Relaxed structures from a DFT study of interstitial H near the interface of amorphous HfO2 on amorphous In2O3

They can include metastable forms and reference structures, such as a clean host or a free molecule. Learned potentials proposed many of the starting structures, and made any amorphous part.

A periodic cell (HHf40In52O158, charge -1), relaxed in r2SCAN:
251
Lattice="11 0 0 0 11 0 0 0 26.2338" pbc="T T T"
O 10.909 9.53 0.045
Hf 7.717 8.222 0.216
O 5.877 9.545 0.222
Hf 5.468 5.607 0.271
O 9.521 7.199 0.268
O 10.981 4.613 0.413
In 9.845 0.275 0.613
O 1.091 0.872 0.57
O 3.818 6.603 0.596
O 7.749 0.91 0.729
In 1.755 5.775 0.725
O 2.719 3.747 0.994
O 2.834 9.722 1.147
In 5.746 0.418 1.368
In 0.77 2.945 1.407
O 3.79 1.337 1.583
In 4.405 8.404 1.555
O 6.472 7.347 1.7
O 8.683 9.393 1.676
O 9.918 2.017 1.873
In 7.951 2.922 2.022
O 5.548 4.721 2.05
In 10.696 8.408 1.963
O 1.475 7.348 2.188
In 2.152 0.196 2.476
O 6.108 2.099 2.614
In 4.192 3.158 2.67
O 1.018 4.817 2.872
O 8.243 4.784 3.001
O 0.217 10.241 3.124
O 5.618 10.161 3.125
O 1.377 1.996 3.284
In 7.473 9.162 3.327
In 6.486 5.984 3.448
O 4.271 7.548 3.504
In 10.146 5.366 3.619
O 9.93 7.472 3.735
In 10.288 1.431 3.894
In 2.373 6.512 3.863
O 8.255 2.029 4.058
O 3.489 4.588 4.167
In 6.334 0.983 4.525
O 2.712 10.566 4.485
O 4.31 2.081 4.582
O 7.119 7.606 4.567
O 10.432 3.445 4.713
In 1.576 3.647 4.655
O 7.926 10.468 4.865
In 4.29 9.081 4.982
In 0.853 9.652 5.12
O 6.416 5.035 5.394
O 2.279 8.081 5.387
In 8.303 3.582 5.511
O 1.247 5.614 5.574
O 10.705 0.49 5.686
O 9.234 5.484 5.698
In 8.938 7.513 5.682
In 4.799 3.746 5.793
O 5.135 10.822 6.045
In 3.215 0.916 6.084
O 6.673 2.419 6.177
O 1.809 2.57 6.432
O 10.37 8.878 6.459
In 9.001 10.549 6.615
O 4.691 8.017 6.78
In 10.757 4.894 7.045
In 2.632 6.72 7.048
In 6.023 6.33 7.142
O 4.178 5.218 7.211
O 7.617 7.848 7.283
O 4.22 2.359 7.415
O 9.63 3.031 7.374
In 0.333 1.533 7.531
O 1.881 10.86 7.489
In 5.977 1.298 7.777
O 7.44 10.775 7.984
O 1.586 4.979 8.13
In 5.882 9.232 8.181
O 10.129 6.439 8.323
O 10.146 0.014 8.393
In 2.939 3.53 8.532
O 7.318 4.996 8.556
O 1.699 7.637 8.629
In 0.306 9.14 8.592
O 4.654 10.908 8.879
In 8.289 6.991 9.139
O 5.928 7.321 9.137
In 8.668 3.349 9.303
O 1.514 2.064 9.354
In 2.634 0.211 9.523
O 6.603 2.251 9.563
O 9.534 8.756 9.72
In 0.727 5.965 9.754
O 10.45 4.23 9.86
In 8.633 10.706 9.975
In 6.021 4.382 10.134
O 4.029 4.05 10.182
O 6.62 9.771 10.342
O 1.354 9.862 10.402
O 9.312 1.698 10.621
In 5.613 0.597 10.772
In 0.328 2.817 11.082
In 5.649 7.799 11.149
O 7.9 7.15 11.217
O 3.516 7.279 11.215
O 3.636 0.87 11.285
O 7.808 4.137 11.271
O 1.612 4.672 11.486
O 0.404 7.064 11.469
O 5.701 5.721 11.761
In 9.647 8.194 11.843
In 1.991 8.504 11.88
In 3.606 5.282 11.956
O 8.914 10.18 12.069
O 6.741 0.953 12.431
In 8.218 2.46 12.396
O 1 1.592 12.732
O 10.185 3.638 12.825
In 7.633 5.702 12.805
In 3.101 2.02 12.918
In 0.176 5.471 12.976
O 5.707 8.733 12.996
O 4.381 3.571 13.119
O 0.274 9.017 13.234
O 9.421 6.752 13.454
In 7.196 10.106 13.45
In 10.369 10.867 13.468
O 3.126 8.853 13.617
O 9.257 1.574 14.009
O 7.211 3.604 14.144
O 1.485 4.029 14.221
O 3.921 5.981 14.151
O 6.432 6.223 14.506
O 3.697 0.902 14.556
Hf 0.131 2.641 14.56
O 0.747 6.486 14.742
Hf 4.699 7.973 14.714
O 9.072 9.553 14.661
In 2.28 10.336 14.74
Hf 5.313 4.324 14.789
O 0.577 0.569 15.126
O 6.937 0.437 15.157
Hf 10.431 8.011 15.196
O 6.747 8.745 15.315
Hf 2.362 5.503 15.504
Hf 7.964 2.227 15.62
O 9.692 3.644 15.645
O 1.124 8.951 15.8
O 3.562 3.834 15.919
O 3.942 9.7 16.099
Hf 4.948 0.626 16.191
O 5.908 2.595 16.238
O 9.16 6.526 16.224
O 3.158 7.189 16.239
Hf 7.038 6.929 16.419
H 5.255 7.54 16.52
Hf 8.074 10.028 16.509
O 9.189 0.823 16.597
O 0.914 2.5 16.587
O 5.765 5.252 16.66
O 9.88 9.062 17.004
Hf 9.373 4.785 17.268
Hf 2.358 8.599 17.349
Hf 0.115 0.851 17.398
O 1.764 5.056 17.397
O 8.066 3.23 17.485
O 6.294 10.829 17.501
O 3.604 1.127 17.588
Hf 2.593 3.137 17.641
O 7.417 8.417 17.724
Hf 6.274 3.968 18.012
O 0.796 7.49 18.138
O 1.345 10.368 18.052
O 7.635 5.65 18.25
O 4.426 3.403 18.559
O 10.609 4.514 18.776
O 8.55 10.297 18.854
O 10.083 1.606 19.035
O 1.504 1.714 18.956
Hf 10.203 8.669 18.981
Hf 6.575 9.726 19.134
O 3.213 9.057 19.22
Hf 1.261 5.849 19.341
Hf 2.915 0.179 19.401
O 2.144 3.918 19.642
O 3.21 6.248 19.633
O 5.821 7.933 19.581
O 9.078 7.297 19.859
O 4.96 10.815 19.895
Hf 0.239 2.986 20.119
O 6.137 4.522 20.081
Hf 7.156 6.459 20.194
Hf 8.957 0.618 20.425
O 10.553 10.037 20.406
Hf 4.101 3.73 20.517
O 7.22 1.851 20.576
O 0.498 7.565 20.617
Hf 4.031 7.677 20.592
O 3.655 1.758 20.809
O 7.186 10.308 21.07
O 0.309 5.006 21.166
O 1.996 10.764 21.248
O 9.596 2.544 21.327
O 8.439 5.206 21.291
Hf 5.628 0.835 21.518
O 5.486 6.616 21.599
Hf 7.47 3.536 21.818
Hf 9.902 6.612 21.841
Hf 0.892 9.165 21.837
O 1.099 2.533 21.99
O 3.205 4.76 21.991
O 7.825 7.652 21.975
O 5.391 2.91 22.133
O 2.789 8.067 22.131
O 9.29 0.2 22.394
O 10.026 8.588 22.683
O 4.291 10.977 22.736
Hf 2.505 1.124 22.821
Hf 8.047 9.614 22.894
Hf 1.321 4.516 23.011
O 0.612 6.513 23.227
Hf 10.252 1.838 23.266
O 6.512 4.789 23.251
Hf 6.58 6.806 23.402
O 6.806 0.337 23.543
O 8.224 2.784 23.483
Hf 4.465 4.444 23.609
O 6.185 8.842 23.648
O 0.825 0.613 23.761
O 3.03 2.861 23.825
O 9.145 6.343 23.885
O 1.179 9.054 23.905
O 10.752 3.719 23.991
O 4.648 6.447 24.123
Hf 2.662 7.334 24.105
O 2.522 5.269 24.477
Hf 5.063 10.34 24.541
Hf 10.479 7.915 24.724
O 8.604 9.086 24.822
O 3.152 0.472 24.868
O 3.556 8.961 24.94
O 9.406 1.174 25.017
Hf 7.467 1.804 25.092
In 9.404 4.809 25.328
O 4.968 3.945 25.522
O 6.921 6.601 25.48
O 5.501 1.196 25.568
Hf 1.831 10.132 25.611
O 1.272 7.358 25.652
In 3.558 2.295 25.876
O 7.888 3.604 26.162

A periodic cell (HHf40In52O158, net moment 1 μB), relaxed in r2SCAN:
251
Lattice="11 0 0 0 11 0 0 0 26.2338" pbc="T T T"
O 10.886 9.5 0.014
Hf 7.716 8.152 0.213
O 5.84 9.484 0.247
Hf 5.549 5.512 0.313
O 9.523 7.161 0.266
O 10.979 4.583 0.414
O 3.865 6.482 0.531
In 9.836 0.24 0.628
O 1.071 0.846 0.561
In 1.79 5.711 0.605
O 7.735 0.874 0.74
O 2.717 3.693 0.989
O 2.794 9.692 1.111
In 5.731 0.359 1.383
In 0.763 2.916 1.407
In 4.323 8.315 1.426
O 3.783 1.288 1.588
O 6.483 7.216 1.642
O 8.665 9.348 1.667
O 9.906 1.991 1.882
In 10.718 8.343 1.903
In 7.933 2.878 2.034
O 5.568 4.63 2.089
O 1.504 7.273 2.093
In 2.126 0.162 2.448
O 6.101 2.037 2.628
In 4.188 3.086 2.691
O 1.02 4.773 2.887
O 8.252 4.74 3.01
O 0.197 10.202 3.07
O 5.622 10.173 3.208
O 1.373 1.964 3.282
In 7.481 9.181 3.33
In 6.494 5.945 3.443
O 4.251 7.508 3.398
In 10.151 5.341 3.603
O 10.017 7.461 3.734
In 2.358 6.453 3.795
In 10.287 1.425 3.905
O 8.249 2 4.079
O 3.5 4.52 4.173
O 7.151 7.579 4.502
O 2.683 10.563 4.488
In 6.34 0.954 4.555
O 4.347 2.003 4.637
O 10.427 3.424 4.738
In 1.571 3.614 4.657
In 4.234 9.049 4.852
O 7.898 10.435 4.929
In 0.799 9.6 5.044
O 2.24 8.052 5.29
O 6.418 5.006 5.402
In 8.304 3.58 5.506
O 1.27 5.592 5.563
In 8.955 7.521 5.641
O 10.711 0.472 5.688
O 9.234 5.491 5.668
In 4.798 3.715 5.81
In 3.204 0.871 6.121
O 5.103 10.685 6.144
O 6.69 2.386 6.207
O 1.831 2.553 6.43
O 10.367 8.888 6.465
O 4.624 7.907 6.633
In 8.994 10.548 6.657
In 10.759 4.944 7.019
In 2.628 6.722 6.994
In 6.026 6.33 7.136
O 4.185 5.191 7.235
O 7.589 7.886 7.184
O 9.633 3.102 7.407
In 0.33 1.583 7.527
O 4.212 2.329 7.455
O 1.885 10.879 7.574
In 6.007 1.357 7.859
In 5.738 9.32 7.862
O 1.575 5.009 8.128
O 7.411 10.759 8.068
O 10.089 6.455 8.316
O 10.13 0.095 8.389
In 2.965 3.591 8.541
O 7.286 5.138 8.582
O 1.697 7.678 8.574
In 0.37 9.249 8.568
O 4.713 10.934 8.981
In 8.272 7.158 9.086
O 5.944 7.628 9.096
In 8.7 3.489 9.327
O 1.511 2.138 9.356
In 2.666 0.312 9.57
O 6.625 2.377 9.586
In 0.716 6.041 9.722
O 9.561 8.852 9.685
O 10.469 4.326 9.959
In 8.639 10.803 9.989
O 4.041 4.159 10.186
In 6.031 4.475 10.163
O 1.359 9.953 10.408
O 9.318 1.807 10.615
In 5.592 0.81 10.833
O 6.68 10.001 10.828
In 0.353 2.849 11.096
In 5.664 7.989 11.139
O 7.915 7.3 11.181
O 3.556 7.419 11.233
O 3.612 1.073 11.312
O 7.83 4.269 11.288
O 0.448 7.143 11.448
O 1.661 4.735 11.524
O 5.722 5.886 11.721
In 9.687 8.27 11.806
In 1.989 8.597 11.855
In 3.644 5.408 11.956
O 9.036 10.291 12.046
In 8.284 2.595 12.417
O 6.718 1.213 12.487
In 7.652 5.865 12.744
O 0.991 1.623 12.773
O 10.221 3.684 12.861
In 3.061 2.191 12.99
In 0.222 5.511 12.955
O 4.427 3.69 13.114
O 5.822 8.676 13.146
In 7.165 10.268 13.176
O 0.234 9.029 13.293
O 9.486 6.798 13.415
O 3.135 9.049 13.549
In 10.335 10.883 13.539
O 9.264 1.6 14.02
O 7.21 3.518 14.171
O 1.557 4.013 14.244
O 3.963 6.099 14.15
O 3.662 1.001 14.583
Hf 0.142 2.669 14.581
O 6.651 6.067 14.564
O 8.831 9.418 14.612
Hf 4.556 8.108 14.694
Hf 5.392 4.322 14.792
O 0.775 6.463 14.76
In 2.254 10.428 14.801
O 6.9 0.366 15.123
Hf 10.455 8.017 15.136
O 0.521 0.559 15.165
Hf 2.433 5.525 15.519
Hf 7.946 2.218 15.613
O 9.69 3.649 15.651
O 6.313 8.518 15.721
O 1.205 8.857 15.733
O 3.588 3.866 15.922
O 3.893 9.751 16.064
Hf 4.933 0.635 16.182
O 5.906 2.6 16.252
O 9.195 6.544 16.264
O 3.362 7.209 16.328
Hf 7.12 6.854 16.454
Hf 8.062 10.063 16.463
O 9.148 0.82 16.576
O 0.905 2.481 16.598
O 5.721 5.31 16.685
O 10.005 9.298 16.874
Hf 9.392 4.752 17.284
Hf 0.106 0.807 17.4
O 1.763 5.089 17.38
Hf 2.285 8.546 17.391
O 8.053 3.229 17.48
H 5.28 7.469 17.508
O 6.259 10.741 17.469
O 3.655 1.175 17.61
Hf 2.581 3.149 17.643
O 7.79 8.381 17.783
O 1.505 10.427 17.892
Hf 6.255 3.974 18.01
O 0.676 7.509 18.138
O 7.638 5.622 18.254
O 4.409 3.44 18.559
O 10.618 4.475 18.781
Hf 9.918 8.628 18.811
O 8.504 10.391 18.806
O 10.087 1.581 19.035
O 1.506 1.697 18.951
Hf 6.588 9.711 19.127
O 3.196 9.059 19.207
Hf 2.934 0.173 19.372
Hf 1.22 5.846 19.37
O 5.856 7.895 19.484
O 2.139 3.914 19.639
O 3.164 6.29 19.581
O 9.08 7.183 19.896
O 4.979 10.769 19.896
Hf 0.247 2.948 20.132
O 6.143 4.468 20.088
Hf 7.158 6.399 20.22
O 10.505 9.902 20.252
Hf 8.959 0.605 20.426
Hf 4.097 3.682 20.528
O 7.219 1.806 20.588
Hf 4.032 7.679 20.55
O 0.53 7.427 20.664
O 3.663 1.718 20.795
O 7.204 10.258 21.055
O 0.293 4.919 21.186
O 1.939 10.753 21.208
O 9.595 2.491 21.342
O 8.437 5.138 21.3
Hf 5.635 0.789 21.537
O 5.48 6.618 21.533
Hf 0.854 9.106 21.739
Hf 7.46 3.488 21.834
Hf 9.915 6.533 21.841
O 1.099 2.474 21.993
O 3.203 4.729 21.987
O 7.809 7.598 21.985
O 5.384 2.856 22.15
O 2.793 8.066 22.076
O 9.342 0.121 22.372
O 10.021 8.525 22.642
O 4.27 10.922 22.721
Hf 2.487 1.068 22.814
Hf 8.055 9.559 22.88
Hf 1.327 4.448 23.026
O 6.481 4.771 23.219
O 0.645 6.453 23.225
Hf 10.246 1.783 23.284
Hf 6.516 6.793 23.383
O 6.796 0.316 23.512
O 8.225 2.761 23.507
Hf 4.453 4.403 23.618
O 6.169 8.826 23.632
O 0.83 0.591 23.817
O 3.006 2.824 23.813
O 1.161 9.031 23.832
O 9.198 6.284 23.892
O 10.762 3.653 24.009
O 4.59 6.431 24.009
Hf 2.637 7.306 24.035
O 2.511 5.227 24.508
Hf 5.042 10.303 24.533
Hf 10.479 7.871 24.69
O 8.588 9.018 24.798
O 3.155 0.434 24.859
O 3.534 8.918 24.919
O 9.376 1.111 25.017
Hf 7.449 1.765 25.101
In 9.403 4.751 25.323
O 6.906 6.556 25.429
O 4.982 3.89 25.515
O 5.497 1.135 25.574
O 1.278 7.363 25.618
Hf 1.792 10.102 25.554
In 3.55 2.249 25.873
O 7.856 3.584 26.175

A periodic cell (HHf40In52O158, net moment 1 μB), relaxed in r2SCAN:
251
Lattice="11 0 0 0 11 0 0 0 26.2338" pbc="T T T"
O 10.889 9.491 0
Hf 7.723 8.14 0.226
O 5.853 9.478 0.236
Hf 5.553 5.517 0.322
O 9.534 7.145 0.261
O 0.001 4.576 0.391
O 3.868 6.488 0.512
O 1.067 0.843 0.561
In 1.798 5.709 0.626
In 9.848 0.235 0.658
O 7.745 0.859 0.746
O 2.724 3.692 0.985
O 2.801 9.7 1.105
In 5.737 0.354 1.387
In 0.764 2.916 1.405
In 4.324 8.315 1.435
O 3.79 1.289 1.587
O 6.464 7.206 1.619
O 8.671 9.331 1.668
O 9.898 2.005 1.899
In 10.731 8.341 1.907
In 7.93 2.909 2.046
O 5.579 4.627 2.088
O 1.53 7.284 2.085
In 2.127 0.169 2.453
O 6.112 2.033 2.627
In 4.201 3.086 2.694
O 1.011 4.779 2.877
O 8.264 4.808 2.918
O 0.191 10.213 3.037
O 5.611 10.175 3.207
O 1.363 1.974 3.28
In 7.488 9.225 3.345
In 6.495 5.961 3.444
O 4.265 7.508 3.404
In 10.141 5.357 3.593
In 2.367 6.467 3.797
O 10.08 7.485 3.765
In 10.275 1.478 3.934
O 8.242 2.089 4.107
O 3.512 4.528 4.162
O 7.183 7.596 4.481
O 2.663 10.585 4.497
In 6.334 0.988 4.575
O 4.351 2.013 4.648
In 1.598 3.62 4.641
O 10.452 3.463 4.804
In 4.22 9.067 4.849
O 7.898 10.503 4.922
In 0.766 9.598 5.011
O 2.23 8.077 5.278
O 6.411 5.018 5.407
In 8.279 3.606 5.579
O 9.208 5.511 5.632
O 1.312 5.607 5.556
O 10.706 0.494 5.695
In 8.964 7.542 5.657
In 4.788 3.725 5.825
In 3.197 0.881 6.141
O 5.082 10.689 6.164
O 6.68 2.395 6.253
O 1.839 2.577 6.433
O 10.358 8.926 6.48
O 4.6 7.913 6.636
In 8.977 10.576 6.669
In 10.777 4.94 6.926
In 2.627 6.759 6.989
In 6.01 6.346 7.141
O 4.165 5.202 7.248
O 7.561 7.916 7.169
In 0.327 1.62 7.53
O 4.203 2.341 7.486
O 9.647 3.149 7.472
O 1.876 10.925 7.639
In 6.002 1.39 7.924
In 5.704 9.347 7.861
O 1.533 5.032 8.141
O 7.397 10.772 8.104
O 10.02 6.424 8.237
O 10.113 0.144 8.404
In 2.964 3.643 8.541
O 7.279 5.159 8.612
O 1.671 7.732 8.559
In 0.397 9.352 8.558
In 8.249 7.199 9.064
O 5.939 7.663 9.103
O 4.706 10.957 9.052
O 1.494 2.2 9.374
In 8.739 3.575 9.38
In 2.667 0.386 9.627
In 0.62 6.147 9.628
O 6.622 2.388 9.66
O 9.582 8.863 9.676
In 8.63 10.83 9.989
O 4.034 4.217 10.194
In 6.03 4.48 10.185
O 10.429 4.482 10.177
O 1.337 10.021 10.466
O 9.355 1.846 10.648
In 5.579 0.834 10.903
O 6.676 10.013 10.915
In 0.38 2.886 11.106
In 5.68 8.023 11.146
O 7.914 7.324 11.173
O 7.816 4.277 11.344
O 3.582 7.45 11.264
O 3.6 1.169 11.377
O 0.485 7.149 11.431
O 1.715 4.639 11.672
O 5.721 5.919 11.743
In 9.699 8.271 11.781
In 2.006 8.62 11.847
In 3.65 5.435 11.957
O 9.066 10.29 12.049
In 8.3 2.594 12.446
O 6.741 1.211 12.542
In 7.641 5.895 12.74
O 0.965 1.574 12.765
O 10.241 3.649 12.939
In 0.163 5.503 12.861
In 3.041 2.269 13.072
O 4.463 3.746 13.173
O 5.87 8.655 13.212
In 7.228 10.269 13.206
O 0.221 9.03 13.314
In 10.542 10.997 13.28
O 9.485 6.805 13.387
O 3.153 9.117 13.528
O 9.272 1.528 14.032
O 7.224 3.492 14.213
O 3.893 6.163 14.225
O 1.644 3.832 14.292
O 3.657 1.013 14.63
Hf 0.116 2.608 14.629
O 6.683 6.022 14.595
O 0.739 6.364 14.703
Hf 4.575 8.124 14.651
O 8.727 9.248 14.684
Hf 5.421 4.301 14.84
In 2.253 10.409 14.844
Hf 10.456 8.006 15.104
O 6.905 0.341 15.159
O 0.504 0.491 15.159
Hf 2.363 5.4 15.457
Hf 7.946 2.194 15.626
O 9.699 3.608 15.681
O 1.314 8.681 15.716
O 6.159 8.405 15.882
O 3.622 3.859 15.964
O 3.868 9.71 16.083
Hf 4.934 0.612 16.202
O 5.908 2.604 16.273
O 9.254 6.52 16.255
Hf 7.181 6.839 16.451
Hf 8.106 10.065 16.474
O 9.155 0.822 16.604
O 0.906 2.416 16.628
O 3.488 7.067 16.569
O 5.674 5.403 16.767
O 10.1 9.359 16.867
H 4.144 6.558 17.078
Hf 9.416 4.732 17.298
O 1.725 5.047 17.341
Hf 0.091 0.751 17.418
O 8.046 3.229 17.487
Hf 2.255 8.552 17.461
O 6.268 10.709 17.48
O 3.672 1.155 17.637
Hf 2.583 3.111 17.668
O 7.875 8.367 17.752
O 1.535 10.4 17.89
Hf 6.261 3.988 18.027
O 7.674 5.617 18.243
O 0.674 7.49 18.163
O 4.42 3.427 18.568
O 10.625 4.449 18.801
Hf 9.917 8.62 18.8
O 8.512 10.37 18.811
O 10.098 1.557 19.045
O 1.52 1.661 18.977
Hf 6.592 9.669 19.123
O 3.201 9.057 19.241
Hf 2.959 0.16 19.412
Hf 1.22 5.819 19.388
O 5.855 7.828 19.361
O 3.165 6.302 19.523
O 2.155 3.898 19.631
O 9.091 7.181 19.896
O 5.002 10.725 19.918
Hf 0.26 2.918 20.149
O 6.158 4.458 20.086
Hf 7.175 6.395 20.224
O 10.53 9.877 20.237
Hf 8.965 0.585 20.434
Hf 4.124 3.642 20.542
Hf 4.053 7.654 20.537
O 7.233 1.783 20.59
O 0.55 7.387 20.68
O 3.681 1.688 20.8
O 7.224 10.223 21.049
O 0.315 4.892 21.189
O 1.947 10.735 21.224
O 9.607 2.47 21.348
O 8.46 5.115 21.281
O 5.512 6.64 21.512
Hf 5.668 0.753 21.563
Hf 0.873 9.078 21.741
Hf 7.483 3.469 21.835
Hf 9.927 6.513 21.85
O 1.117 2.452 21.996
O 3.228 4.719 21.966
O 7.828 7.577 21.98
O 5.405 2.83 22.147
O 2.811 8.034 22.064
O 9.359 0.1 22.373
O 10.036 8.508 22.639
O 4.276 10.905 22.727
Hf 2.5 1.05 22.833
Hf 8.071 9.541 22.884
Hf 1.343 4.429 23.033
O 6.49 4.768 23.186
O 0.648 6.429 23.232
Hf 10.254 1.765 23.3
Hf 6.544 6.783 23.397
O 6.805 0.3 23.494
O 8.233 2.741 23.507
Hf 4.467 4.398 23.62
O 6.179 8.814 23.619
O 0.841 0.579 23.833
O 3.017 2.818 23.807
O 1.179 9.016 23.826
O 9.195 6.27 23.883
O 10.769 3.642 24.001
O 4.612 6.427 23.991
Hf 2.653 7.297 24.039
O 2.54 5.218 24.489
Hf 5.054 10.285 24.542
Hf 10.491 7.859 24.695
O 8.588 8.991 24.794
O 3.167 0.431 24.864
O 3.543 8.912 24.916
O 9.386 1.091 25.025
Hf 7.463 1.758 25.119
In 9.41 4.752 25.33
O 6.927 6.534 25.427
O 5.001 3.887 25.509
O 5.511 1.126 25.568
O 1.289 7.346 25.612
Hf 1.795 10.101 25.558
In 3.566 2.249 25.878
O 7.87 3.567 26.165

A periodic cell (HHf40In52O158, net moment 1 μB), relaxed in r2SCAN:
251
Lattice="11 0 0 0 11 0 0 0 26.2338" pbc="T T T"
O 9.535 7.113 0.238
Hf 7.735 8.114 0.223
O 5.853 9.453 0.23
Hf 5.592 5.476 0.342
O 0.045 4.557 0.369
O 3.909 6.453 0.508
In 9.847 0.236 0.641
O 1.054 0.803 0.583
In 1.829 5.703 0.587
O 7.738 0.864 0.735
O 2.743 3.679 0.987
O 2.811 9.655 1.115
In 5.743 0.33 1.394
In 0.777 2.913 1.431
In 4.349 8.281 1.45
O 3.79 1.262 1.589
O 6.495 7.16 1.611
O 8.671 9.316 1.657
O 9.9 2 1.892
In 10.735 8.321 1.915
In 7.929 2.894 2.064
O 5.591 4.59 2.107
O 1.53 7.247 2.069
In 2.13 0.141 2.46
O 6.11 2.005 2.631
In 4.196 3.056 2.712
O 1.011 4.749 2.884
O 8.273 4.794 2.921
O 0.2 10.179 3.047
O 5.617 10.129 3.193
O 1.373 1.95 3.288
O 4.277 7.466 3.408
In 7.507 9.201 3.35
In 6.503 5.935 3.462
In 10.148 5.335 3.619
In 2.363 6.434 3.795
O 10.063 7.463 3.758
In 10.274 1.448 3.927
O 8.239 2.058 4.106
O 3.505 4.502 4.173
O 7.181 7.579 4.489
O 2.676 10.556 4.497
In 6.336 0.962 4.585
O 4.357 1.988 4.654
In 1.582 3.602 4.663
O 10.438 3.43 4.782
In 4.229 9.034 4.855
O 7.903 10.479 4.925
In 0.78 9.583 5.029
O 2.236 8.045 5.272
O 6.421 4.993 5.415
In 8.298 3.572 5.591
O 1.283 5.587 5.561
O 10.707 0.472 5.691
O 9.218 5.489 5.656
In 8.963 7.52 5.668
In 4.795 3.705 5.83
In 3.201 0.855 6.146
O 5.09 10.664 6.161
O 6.686 2.371 6.257
O 1.841 2.551 6.439
O 10.361 8.903 6.481
O 4.603 7.894 6.646
In 8.981 10.555 6.674
In 10.767 4.947 6.989
In 2.624 6.737 6.997
O 4.172 5.183 7.248
In 6.013 6.327 7.15
O 7.563 7.893 7.182
O 9.635 3.124 7.448
In 0.327 1.596 7.53
O 4.207 2.323 7.482
O 1.875 10.895 7.626
In 6 1.368 7.926
In 5.704 9.325 7.878
O 1.555 5.024 8.143
O 7.395 10.754 8.103
O 10.056 6.458 8.276
O 10.113 0.125 8.403
In 2.968 3.619 8.543
O 7.28 5.142 8.607
O 1.687 7.71 8.578
In 0.383 9.306 8.569
O 4.699 10.945 9.047
In 8.254 7.179 9.083
O 5.94 7.643 9.122
O 1.497 2.178 9.369
In 8.704 3.525 9.358
In 2.656 0.359 9.621
O 6.618 2.377 9.659
In 0.671 6.101 9.685
O 9.561 8.864 9.682
In 8.618 10.82 9.989
O 10.429 4.417 10.053
O 4.035 4.192 10.198
In 6.028 4.484 10.189
O 1.327 10.004 10.459
O 9.333 1.828 10.647
In 5.563 0.824 10.907
O 6.656 10.007 10.908
In 0.358 2.895 11.085
O 7.911 7.319 11.191
In 5.664 8.014 11.17
O 7.819 4.281 11.332
O 3.563 7.444 11.266
O 3.582 1.133 11.383
O 0.464 7.154 11.451
O 1.677 4.711 11.577
O 5.721 5.91 11.747
In 9.687 8.283 11.785
In 1.991 8.619 11.858
In 3.646 5.429 11.954
O 9.034 10.306 12.046
In 8.269 2.594 12.431
O 6.712 1.203 12.559
O 0.954 1.606 12.748
In 7.647 5.889 12.754
O 10.227 3.688 12.899
In 0.21 5.522 12.926
In 3.033 2.276 13.055
O 4.462 3.727 13.139
O 5.826 8.655 13.224
In 7.188 10.249 13.198
In 10.501 0.027 13.285
O 0.179 9.062 13.275
O 9.491 6.809 13.405
O 3.117 9.102 13.557
O 9.25 1.572 14.02
O 7.201 3.516 14.197
O 1.62 3.929 14.245
O 3.952 6.116 14.185
O 3.643 1.06 14.646
Hf 0.116 2.683 14.593
O 6.685 6.048 14.607
Hf 4.519 8.117 14.719
O 8.695 9.3 14.654
Hf 5.397 4.333 14.819
O 0.752 6.416 14.766
In 2.233 10.477 14.807
O 0.486 0.587 15.134
Hf 10.404 8.032 15.085
O 6.862 0.355 15.196
Hf 2.427 5.515 15.51
Hf 7.928 2.218 15.609
O 1.177 8.847 15.647
O 9.683 3.649 15.659
O 3.595 3.865 15.941
O 6.155 8.453 15.889
O 3.837 9.774 16.084
Hf 4.925 0.622 16.208
O 5.9 2.615 16.283
O 9.187 6.533 16.256
O 3.343 7.189 16.386
Hf 7.113 6.845 16.476
Hf 8.079 10.072 16.459
O 9.126 0.829 16.58
O 0.899 2.499 16.624
O 5.679 5.364 16.75
O 10.03 9.333 16.842
Hf 9.393 4.764 17.281
Hf 2.202 8.553 17.312
Hf 0.063 0.823 17.366
O 1.826 5.099 17.413
O 8.059 3.231 17.475
O 6.212 10.723 17.577
O 3.694 1.167 17.683
Hf 2.596 3.14 17.651
O 7.867 8.379 17.755
O 1.481 10.48 17.785
Hf 6.269 3.984 18.013
O 0.633 7.463 18.091
O 7.659 5.605 18.267
O 4.412 3.498 18.557
H 3.713 6.28 18.603
O 10.648 4.508 18.773
Hf 9.928 8.613 18.776
O 8.541 10.379 18.782
O 10.083 1.601 19.028
O 1.514 1.692 18.991
Hf 6.659 9.583 19.091
O 5.849 7.739 19.2
O 2.95 9.061 19.163
Hf 2.863 0.142 19.349
Hf 1.207 5.827 19.363
O 3.269 6.465 19.448
O 2.178 3.935 19.644
O 9.028 7.233 19.903
Hf 0.253 2.943 20.142
O 6.135 4.445 20.122
Hf 7.134 6.387 20.246
O 10.546 9.89 20.213
O 4.902 10.164 20.204
Hf 8.976 0.58 20.41
Hf 4.158 3.557 20.542
Hf 4.174 8.083 20.525
O 3.869 1.563 20.619
O 7.197 1.738 20.578
O 0.523 7.388 20.621
O 7.282 10.195 21.016
O 0.308 4.894 21.172
O 8.469 5.092 21.242
O 1.932 10.772 21.231
O 9.595 2.471 21.339
O 5.485 6.848 21.473
Hf 5.682 0.645 21.584
Hf 0.867 9.083 21.699
Hf 7.459 3.453 21.803
Hf 9.91 6.506 21.83
O 3.244 4.667 21.942
O 1.143 2.452 21.966
O 7.84 7.538 22.019
O 2.81 8.069 21.988
O 5.389 2.771 22.181
O 9.363 0.101 22.361
O 10.04 8.508 22.614
O 4.238 10.946 22.776
Hf 2.448 1.032 22.884
Hf 8.091 9.533 22.872
Hf 1.349 4.423 23.009
O 6.442 4.819 23.068
O 0.703 6.454 23.167
Hf 10.218 1.778 23.299
Hf 6.467 6.823 23.387
O 6.789 0.308 23.452
O 8.201 2.769 23.503
Hf 4.455 4.379 23.603
O 6.161 8.854 23.58
O 3.002 2.804 23.817
O 1.182 9.041 23.79
O 0.797 0.606 23.864
O 9.279 6.255 23.881
O 4.559 6.428 23.925
O 10.769 3.65 23.973
Hf 2.633 7.296 23.974
O 2.529 5.213 24.477
Hf 5.032 10.279 24.56
Hf 10.496 7.86 24.672
O 8.583 8.972 24.778
O 3.132 0.413 24.91
O 3.54 8.895 24.886
O 9.35 1.103 25.013
Hf 7.437 1.79 25.123
In 9.433 4.762 25.349
O 6.905 6.532 25.392
O 5.032 3.872 25.483
O 5.504 1.112 25.566
O 1.307 7.366 25.584
Hf 1.794 10.049 25.59
In 3.57 2.238 25.886
O 7.865 3.59 26.172
O 10.872 9.469 26.227
